InGaZnO4 in the amorphous state, O atom (bonded to 2 In, 1 Ga and 1 Zn; 3.43 Å from the defect) at an O vacancy holding one H (charge -1; as H on metal; the missing O was bonded to 1 In, 1 Ga and 1 Zn; nearest metals Ga at 1.4 Å, In at 1.7 Å, Zn at 2.2 Å, Zn at 3.3 Å and In at 3.5 Å) by r2SCAN meta-GGA (remark: not checked against measurements; a learned potential made the glass; metals trap two of the electrons, and in HSE06 such forms are almost never as stable as charge +1; without the cell's charged background, about 0.2 eV higher per unit of positive charge; with the core hole its sign may differ) → ΔEB(O 1s, initial state) with respect to the pristine-film O average 0.21 eV, defect-induced initial-state shift in the O 1s binding energy of the same atom -0.27 eV